Calculated properties

| crystal | symmetry | case | theory | enthalpy of dissolution per W atom [eV] | solution enthalpy ΔH_sol of W at the solid solubility limit [eV] | ΔV_rel(W) [Å^3] |
|---|---|---|---|---|---|---|
| orthorhombic HfZr2N (hafnium zirconium nitride) | Cmc2_1, #36 | isolated W impurity | r2SCAN | 1.40 | 1.63 | -9.2 |